Formula, Case, Theory, Mean Born effective charge on Sc atoms [e], Mean Born effective charge on Hf atoms [e], Mean Born effective charge on O atoms [e]
Sc-doped monoclinic HfO2 (P21/c) with Sc on 12.5% of cation sites and charge-compensating vacancies on 3.12% of O sites, "clamped to the polar phase's (001) plane at 0% biaxial strain, in its own lowest orientation, one quasi-random Hf28Sc4O62 cell", r2SCAN+rVV10, 3.86, 5.07, -2.54